Computed values

We ran r²SCAN+rVV10 on an uncharged 180° domain wall in an SnS-type monolayer of SnS (at -2% strain along the armchair axis with the other axis held, started on a row with an upper metal, two walls per 6 cells) (remark: not checked against measurements; the wall may be at a saddle, and functionals differ widely) and found that its wall energy (negative if stripes are preferred) is 44.43 meV/Å and its peak polar displacement between the walls as a share of the uniform layer's is 0.92.